Formula	Case	Functional	Remark	Electron affinity (EA) [eV]
ordered In<sub>0.5</sub>Ga<sub>0.5</sub>Te	free-standing 2D crystal, double layer, interlayer rotation 180°, Te–Te eclipsed across the interface	PBE+D3	doubtful	4.11
gallium(II) sulfide	free-standing 2D crystal, double layer, interlayer rotation 180°, S at the Ga top site	HSE06@PBE	-	3.60